First-principles data

compound, case, theory, remark, IIR per cell (E ⊥ surface) [km/mol]
H-passivated Si(111) surface with one H bonded to each top-layer Si, "band of the antisymmetric Mo-O stretch of O bonded to Mo (one mode per cell) at the reacting site after the step Si-H* + MoO2Cl2 → Si-MoO2Cl* + HCl, lateral cell size 1.2 nm²", GGA-PBEsol, not checked against measurements; the product may have lower forms, 0.0
α-cristobalite SiO2(101) with 4.9 single silanols per nm², "band of the Si-O stretch of OH bonded to Hf and Si (mixed with the motion of the slab's own bonds; one mode per cell) at the reacting site after the step O-H* + HfBr4 → O-HfBr3* + HBr, 1.6 nm² cell", GGA-PBEsol, "not checked against measurements; the product may have lower forms; less sure, as it couples to atoms that were held", 36